Computed values

compound	space group	case	theory	D(E) averaged from about 0.4 eV below to about 0.4 eV above EF [states/eV per atom]
hexagonal RuBr3	#193	neutral Br self-interstitial, 24 atoms per supercell	HSE12s	0.225
hexagonal Sr5Al6	#187	-	WC	0.620
Zr6AlTe2	P31m	-	r2SCAN	0.729
tetragonal Nb5W3	#123	neutral W on the Nb site (site 2 of 3), 32 atoms per supercell	PBEsol	0.849